Calculated properties

compound	space group	method	result
orthorhombic CdSiN2	No. 33	an optimally tuned hybrid (PBE-based, with a spin-orbit correction)	calculated Eg^dir − Eg (optimally tuned hybrid) 0.54 eV
monoclinic Li2WO4·H2O	No. 4	an optimally tuned hybrid (PBE-based, with a spin-orbit correction)	calculated Eg^dir − Eg (optimally tuned hybrid) 0.07 eV
tetragonal GaPO4	No. 82	an optimally tuned hybrid (PBE-based, with a spin-orbit correction)	calculated Eg^dir − Eg (optimally tuned hybrid) 0.23 eV
cubic Cs2HfF6	No. 225	an optimally tuned hybrid (PBE-based, with a spin-orbit correction)	calculated Eg^dir − Eg (optimally tuned hybrid) 0.01 eV
wolframite-type GaTaO4	-	an optimally tuned hybrid (PBE-based, with a spin-orbit correction)	calculated Eg^dir − Eg (optimally tuned hybrid) 0.21 eV
CdS2O7	P21	an optimally tuned hybrid (PBE-based, with a spin-orbit correction)	calculated Eg^dir − Eg (optimally tuned hybrid) 0.04 eV
beta-NaFeO2-type LiGaS2	-	an optimally tuned hybrid (PBE-based, with a spin-orbit correction)	calculated Eg^dir − Eg (optimally tuned hybrid) 0.00 eV
trigonal B2O3	No. 145	an optimally tuned hybrid (PBE-based)	calculated Eg^dir − Eg (optimally tuned hybrid) 0.00 eV; tuned short-range Fock exchange fraction α 39.0 %; spread of the Wannier function used for tuning 0.76 Å²
elpasolite K2LiScF6	Fm-3m	an optimally tuned hybrid (PBE-based)	calculated Eg^dir − Eg (optimally tuned hybrid) 0.00 eV; tuned short-range Fock exchange fraction α 44.4 %; spread of the Wannier function used for tuning 0.67 Å²
tetragonal NaTlSe2	No. 140	an optimally tuned hybrid (PBE-based, with a spin-orbit correction)	calculated Eg^dir − Eg (optimally tuned hybrid) 0.19 eV
Cs2NaInBr6	Fm-3m	an optimally tuned hybrid (PBE-based, with a spin-orbit correction)	calculated Eg^dir − Eg (optimally tuned hybrid) 0.00 eV
defect chalcopyrite CdIn2Te4	-	an optimally tuned hybrid (PBE-based, with a spin-orbit correction)	calculated Eg^dir − Eg (optimally tuned hybrid) 0.00 eV